{"compound": "Ge2MgO5", "space_group": "C2/c, monoclinic", "system": "Al(Ge) (4-fold site), 1 in 8", "method": "PBEsol", "remark": "doubtful", "total magnetic moment per cell [Bohr magnetons]": 0.333, "largest on-site spin moment [Bohr magnetons]": 0.112}